Crystal; Space group; System; Theory; Result
trigonal AlNO4; P3121, trigonal; -; MACE-MPA-0+D3(BJ) (machine-learned potential); "shear modulus (Hill average) 45.22 GPa; Young's modulus (Hill average) 115.7 GPa; elastic constant C11 126.5 GPa; elastic constant C12 57.09 GPa; elastic constant C13 55.36 GPa; elastic constant C33 218.8 GPa"
trigonal InAlN2; P3m1, trigonal; +3% [0001] uniaxial strain; PBE+D3(BJ); volume 13 Å³ per atom